{"compound": "MnGaGe(100) surface", "space_group": "P4/nmm", "system": "film thickness 7.9 Å", "method": "DFT (r2SCAN)", "work function φ [eV]": 4.58}